Computed values

formula; symmetry; system; observed; theory; remark; result
CrRh3; P-6m2; -; -; PBEsol; -; "density of states within about 0.2 eV of the Fermi level 1.154 states/eV per atom; mean Fermi velocity 3.430 10⁵ m/s"
Ag3O4; -; (010) film, about 9 Å thick, with N for the outermost O; -; LDA; -; density of states within about 0.2 eV of the Fermi level 0.412 states/eV per atom
(110)-oriented HfTiNbSn surface; P4mm; 12.3 Å slab; -; OFR2; -; density of states within about 0.2 eV of the Fermi level 0.992 states/eV per atom
NiAuAgIn2; P3m1; -; -; r²SCAN; -; density of states within about 0.2 eV of the Fermi level 0.454 states/eV per atom
EuZnSbF; P4/nmm; -; -; PBEsol; -; "density of states within about 0.2 eV of the Fermi level 2.073 states/eV per atom; spin polarisation near the Fermi level 98.74 %; shear modulus (Hill average) 20.41 GPa; Young's modulus (Hill average) 54.34 GPa; elastic constant C11 100.1 GPa; elastic constant C12 35.89 GPa"
(11-20)-oriented RuIrPd surface; P3m1; 8.1 Å slab; -; HSE06; -; density of states within about 0.2 eV of the Fermi level 0.749 states/eV per atom
(0001)-oriented Au3Cu3Ga surface; P63/m; 9.0 Å slab; -; PBEsol; -; density of states within about 0.2 eV of the Fermi level 0.300 states/eV per atom
UIr2Si2; P4/nmm; -; ordered moment 0.1 μB (CaBe2Ge2 type, for U, neutron diffraction); r²SCAN; not the ground state; "density of states within about 0.2 eV of the Fermi level 0.656 states/eV per atom; spin polarisation near the Fermi level 34.59 %; largest spin moment on one atom 2.126 μB"
(001)-oriented TiCoNi2Si2 surface; P21/m; 13.9 Å slab; -; HSE06; -; density of states within about 0.2 eV of the Fermi level 0.414 states/eV per atom
(100)-oriented Sc5SnTe5 surface; C2/m; 12.2 Å slab; -; r²SCAN; -; density of states within about 0.2 eV of the Fermi level 0.417 states/eV per atom
AuCu5; Cmmm; (010) surface, 11.0 Å film; -; HSE06; doubtful; density of states within about 0.2 eV of the Fermi level 0.212 states/eV per atom
(110)-oriented ScZrRh2 surface; Fm-3m; 4.6 Å slab; -; PBEsol; -; density of states within about 0.2 eV of the Fermi level 0.754 states/eV per atom
Ta2W3Mo2; -; (10-11)-oriented slab, slab thickness of about 11 Å, indexed in the ordered cell, Ta atoms nearest the surface replaced with Nb; -; vdW-DF3-opt1; -; density of states within about 0.2 eV of the Fermi level 0.735 states/eV per atom
PdAgZn2; Fm-3m; (110) surface, 8.7 Å film; -; TM; doubtful; density of states within about 0.2 eV of the Fermi level 0.356 states/eV per atom
NbRu5; Cmmm; (100) surface, 7.6 Å film; -; r2SCAN+rVV10; doubtful: the average over energy may be far from the value at the Fermi level itself, and can even change the other way; density of states within about 0.2 eV of the Fermi level 1.343 states/eV per atom
(11-20)-oriented Pt2PdNi4 surface; R3m; 4.0 Å slab; -; PBEsol; -; "density of states within about 0.2 eV of the Fermi level 1.766 states/eV per atom; spin polarisation near the Fermi level -68.13 %; largest spin moment on one atom 0.967 μB"